Computed values

Tl3AgH4 in Imm2
functional: r²SCAN
formation energy: 0.28 eV/atom

MoSn3S4Se4 in P3m1
functional: PET-OMat-S (machine-learned potential)
remark: doubtful: it includes the strain energy of another functional's geometry
formation energy: -0.31 eV/atom

AuCuO2 in R-3m
functional: r²SCAN
formation energy: -0.05 eV/atom

YZr2Rh4Zn in R-3m
functional: DFT-LDA
remark: doubtful: it includes the strain energy of another functional's geometry
formation energy: -0.74 eV/atom

SnSe2 in R-3m
functional: rev-vdW-DF2
formation energy: -0.33 eV/atom
lab value: SnSe2 (P-3m1): formation enthalpy -0.4308 eV/atom (298 K)

MgSn2Cl6 in C2/m
functional: rVV10
formation energy: -1.51 eV/atom

VW2Se4Te2 in P3m1
functional: r²SCAN+rVV10
formation energy: -0.49 eV/atom

PtInGa in P4/nmm
functional: HSE
formation energy: -0.64 eV/atom

HfZr3STe7 in P3m1
functional: HSE06+D3(BJ)
remark: doubtful: it includes the strain energy of another functional's geometry
formation energy: -1.10 eV/atom

YLiO2 in P63/mmc
functional: GGA-PBEsol
formation energy: -2.91 eV/atom

GdAgS2 in I41md
functional: PET-OMat-S (machine-learned potential)
formation energy: -1.33 eV/atom

Ta3Ru2CN4 in P3m1
functional: BEEF-vdW
formation energy: -0.21 eV/atom

VSnS3Se in P3m1
functional: TM
remark: doubtful: it includes the strain energy of another functional's geometry
formation energy: -0.47 eV/atom

PdCu2Si in Amm2
functional: r²SCAN
formation energy: -0.19 eV/atom

Ru3Co3Ni2 in Immm
functional: GGA-PBEsol
formation energy: 0.14 eV/atom

AgNCO in Cmcm
functional: r²SCAN+rVV10
formation energy: 0.35 eV/atom

Al4NAs2Sb in R3m
functional: MS-PBEl
remark: doubtful: it includes the strain energy of another functional's geometry
formation energy: -0.27 eV/atom

NiCo2CuSn2 in Immm
functional: GGA-PBEsol
formation energy: 0.03 eV/atom

CoPt3Al2 in P4mm
functional: MACE-MPA-0 (machine-learned potential)
formation energy: -0.66 eV/atom

Sr2PdCd in P4/mmm
functional: OFR2
formation energy: -0.38 eV/atom

BiTaO4 in I41/amd
functional: MS0
formation energy: -2.16 eV/atom

LaYO3 in R3
functional: GGA-PBEsol
formation energy: -3.55 eV/atom

HfZrIr2Co2Tl2 in P-4m2
functional: DFT-LDA
remark: doubtful: it includes the strain energy of another functional's geometry
formation energy: -0.22 eV/atom

OF2 in Fm-3m
functional: r²SCAN+D3(BJ)
formation energy: 1.46 eV/atom

In5As2P2Sb in P1, ordering with P1 symmetry, 56% of pairs unlike
functional: MS1
remark: doubtful: it includes the strain energy of another functional's geometry
formation energy: -0.20 eV/atom

SrB2PbO6 in R-3
functional: DFT-LDA
remark: doubtful: it includes the strain energy of another functional's geometry
formation energy: -2.46 eV/atom

ZrTiB2 in P21/c
functional: r²SCAN
formation energy: -0.76 eV/atom

PbMgSSe in R-3m, ordering with R3m symmetry, 12% of pairs unlike
functional: r²SCAN
formation energy: -1.05 eV/atom

Pb2YNbO6 in C2/m
functional: HSE
formation energy: -2.39 eV/atom

Cd4MnPd5 in P4/mmm, spin-polarized, FM
functional: DFT-LDA
formation energy: -0.33 eV/atom

C25H23NSe in C2
functional: PBEsol+D3
remark: doubtful: it includes the strain energy of another functional's geometry
formation energy: 0.03 eV/atom

Sc4Sb3Se in Cmmm
functional: AM05
remark: doubtful: it includes the strain energy of another functional's geometry
formation energy: -1.14 eV/atom